Computed values

## underdense amorphous InGaZnO₄ of density 4.75 g/cm³, O atom (neighbours Zn at 1.99 Å (which has 3 O), Zn at 2.05 Å (3 O), In at 2.16 Å (5 O), In at 2.17 Å (5 O); 2.8 Å from the defect) at an O vacancy (charge 0; the missing O was bonded to 1 In and 3 Zn; nearest metals Zn at 1.6 Å, In at 1.6 Å, Zn at 2.3 Å, Zn at 3.0 Å and Zn at 3.1 Å), smeared by 1 eV, energy axis anchored to the peak position measured for ZnO
r2SCAN with a full core hole results
remark: not checked against measurements; a learned potential made the glass; includes a lasting rearrangement of the glass
peak absorption cross section at the oxygen K edge (1st peak out of 3): 1.02 Mb
O K-edge XANES peak height (absolute cross section, 2nd of 3 peaks): 1.03 Mb
σ_abs at the 3rd of 3 O K-edge peaks: 0.56 Mb